Simulation summary

compound  space group  measured  method  remark  E_f [eV atom⁻¹]
tetragonal C₂CuNa  P4/mmm  -  MACE-MPA-0 (machine-learned potential)  -  0.3
cubic Cu₄ScZn  F4̄3m  -  DFT-PBEsol  -  -0.2
tetragonal AlAuTe₂  I4̄2d  -  PET-MAD-S 1.6+D3(BJ) (machine-learned potential)  -  -0.3
HfSn3Zr4O2  Fmmm  -  DFT-r2SCAN  -  -1.0
tetragonal AgInMn₂Te₄  I4̄2m  -  DFT-r2SCAN  -  -0.5
tetragonal Al₂As₅GaIn₂  I4̄m2  -  optB86b-vdW  doubtful: it includes the strain energy of another functional's geometry  -0.3
orthorhombic AgBaSn  Imm2  -  MS1  doubtful: it includes the strain energy of another functional's geometry  -0.6
cubic AuBaCaP  F4̄3m  -  SCAN  -  -1.0
tetragonal Ba₂In₂O₅  P4/mmm  -  DFT-HSE06  -  -2.1
Sr2AgAuAsPO8  Amm2  -  WC  -  -1.9
trigonal ordered HfS₁.₅Te₀.₅  P3m1  -  DFT-HSE06  doubtful: it includes the strain energy of another functional's geometry  -1.5
trigonal HfO₆SnTi  P312  -  SevenNet-l3i5 (machine-learned potential)  -  -2.6
SiSe2  P21/c  SiSe2 (phase not stated): formation enthalpy -177.6 kJ/mol (single crystal, 298.15 K, fluorine combustion calorimetry)  r2SCAN+D3(BJ)  -  -0.5
rhombohedral Mg₂PdSr  R3m  -  DFT-r2SCAN  -  -0.4
orthorhombic Cd₃Se₂Te  Imm2  -  DFT-HSE06  -  -0.7
stannite Ag₂CdGeSe₄  -  -  DFT-r2SCAN  -  -0.4
trigonal ordered Hg₀.₁₂₅Zn₀.₈₇₅Te  P3m1  -  PET-MAD-S 1.6 (machine-learned potential)  -  -0.5
trigonal AgCuLi  P3m1  -  SevenNet-l3i5 (machine-learned potential)  -  0.0
TiNi2Al9  P-1  -  DFT-PBEsol  -  -0.2
tetragonal CHf₂N  I4₁/amd  -  DFT-PBEsol  -  -1.5
Rb3In2I5  C2/m  -  DFT-PBEsol  -  -1.2
monoclinic AsScSe₃  P2₁/m  -  DFT-HSE06  doubtful: it includes the strain energy of another functional's geometry  -1.0
tetragonal Nb₂P₃Ta  I4₁md  -  WC  doubtful: it includes the strain energy of another functional's geometry  -1.1
LaIrCu  Imma  -  r2SCAN+rVV10  -  -0.5
hexagonal BIr₃Na  P6/mmm  -  DFT-r2SCAN  -  0.0
monoclinic ordered Rb₀.₅Na₀.₅O₃  C2/m  -  DFT-PBEsol  -  -0.6
Sn3S2Se4  P3m1  -  optB88-vdW  -  -0.3
rhombohedral BaO₃Pb  R3̄  -  DFT (LDA)  -  -2.0
Sn3STe5  P3m1  -  DFT-HSE06  doubtful: it includes the strain energy of another functional's geometry  0.0
orthorhombic As₃B₅N₂  Imm2  -  DFT-PBEsol  -  -0.1
orthorhombic Na₂NbO₆Ta  Imm2  -  SOGGA  doubtful: it includes the strain energy of another functional's geometry  -2.6
Cs3RbCu2P2  Pm  -  r2SCAN+SOC  -  -0.4